Calculated properties

SevenNet-l3i5 (machine-learned potential) run on Au5Co(110) surface (#123), d_slab = 8.1 Å finished: surface energy = 0.93 J/m2
HSE06 hybrid DFT run on AlGaB2P4(010) surface (#8), d_slab = 3.5 Å (remark: doubtful: it includes the strain energy of another functional's geometry) finished: surface energy = 0.72 J/m2
PET-OMat-S (machine-learned potential) run on Cu2YLa(110) surface (#225), d_slab = 7.5 Å finished: surface energy = 0.82 J/m2
optB88-vdW run on Y2Al (Pnma), (001) surface, 14.1 Å film (remark: doubtful: it includes the strain energy of another functional's geometry) finished: surface energy = 1.40 J/m2
DFT (PBEsol) run on NiMgSi(100) surface (#129), d_slab = 5.8 Å finished: surface energy = 1.40 J/m2
MACE-MPA-0 (machine-learned potential) run on PtMo(101) surface (#123), d_slab = 4.5 Å finished: surface energy = 1.86 J/m2
DFT (PBEsol) run on PdFeOTe (P4/nmm), (100) surface, 7.7 Å film finished: surface energy = 0.81 J/m2
DFT-LDA run on Al4PAs3(11-20) surface (#156), d_slab = 9.9 Å (remark: doubtful: it includes the strain energy of another functional's geometry) finished: surface energy = 0.89 J/m2
r2SCAN+SOC run on Zn3Ta(0001) surface (#194), d_slab = 15.5 Å finished: surface energy = 1.90 J/m2
DFT (PBEsol) run on InSrP(100) surface (#62), d_slab = 3.7 Å finished: surface energy = 0.64 J/m2
SevenNet-0 (machine-learned potential) run on Ni2AgCu5 (Pmm2), (110) surface, 6.2 Å film finished: surface energy = 1.25 J/m2
MS-PBEl run on Ga2BAs3(100) surface (#119), d_slab = 7.5 Å (remark: doubtful: it includes the strain energy of another functional's geometry) finished: surface energy = 0.60 J/m2
DFT-LDA run on NbWGe4 (C2/m), (110) surface, 6.2 Å film (remark: doubtful: it includes the strain energy of another functional's geometry) finished: surface energy = 2.00 J/m2
DFT-LDA run on L21 GaNi2V(110) surface, d_slab = 8.1 Å (remark: doubtful: it includes the strain energy of another functional's geometry) finished: surface energy = 2.20 J/m2
HSE06 hybrid DFT run on Ti3Ru (Immm), (100) surface, 9.2 Å film (remark: doubtful: it includes the strain energy of another functional's geometry) finished: surface energy = 2.55 J/m2
Tersoff (force field) run on zinc oxide(11-20) surface (#160), d_slab = 9.7 Å finished: surface energy = 0.64 J/m2
HSE06 hybrid DFT run on Al4InAsSb4(11-20) surface (#160), d_slab = 4.3 Å finished: surface energy = 0.45 J/m2
r2SCAN+SOC run on Tl2BeGeTe4(001) surface (#121), d_slab = 16.4 Å (remark: doubtful: it includes the strain energy of another functional's geometry) finished: surface energy = 0.52 J/m2
r2SCAN+SOC run on Pd3Sc2Y(110) surface (#123), d_slab = 9.4 Å (remark: doubtful: it includes the strain energy of another functional's geometry) finished: surface energy = 1.16 J/m2
PET-OMat-S (machine-learned potential) run on La4SrSe5(110) surface (#139), d_slab = 6.0 Å finished: surface energy = 0.42 J/m2
PBEsol+D3 run on SrGaAlSe4 (P4/nbm), (101) surface, 7.2 Å film (remark: doubtful: it includes the strain energy of another functional's geometry) finished: surface energy = 0.82 J/m2
HSE06 hybrid DFT run on RhMn4Ta5(110) surface (#123), d_slab = 8.5 Å (remark: doubtful: it includes the strain energy of another functional's geometry) finished: surface energy = 3.12 J/m2
PET-OMat-S (machine-learned potential) run on Al3Ni2Ru3Ti2(110) surface (#99), d_slab = 8.5 Å finished: surface energy = 2.04 J/m2
HISS run on V3SiC(110) surface (#63), d_slab = 11.5 Å (remark: doubtful: it includes the strain energy of another functional's geometry) finished: surface energy = 3.16 J/m2